Simulation summary

| compound | space group | functional | computed smallest direct band-gap energy Eg,dir [eV] |
|---|---|---|---|
| NiO₂ (nickel dioxide) | R-3m | r2SCAN+U | 1.92 |